compound  method  Al-Cl separation at the saddle point for the dissociating bond [Å]  imaginary frequency of the transition state (magnitude, rigid slab) [cm^-1]  q_Bader(ads) at the TS [e]  zero-point energy contribution to the forward activation barrier [eV]
loss of one Cl atom from adsorbed Al(CH3)Cl2 to the surface, forming Al(CH3)Cl* and Cl*, on Al-terminated NiAl(100)  rev-vdW-DF2  3.27  84  -1.48  -0.02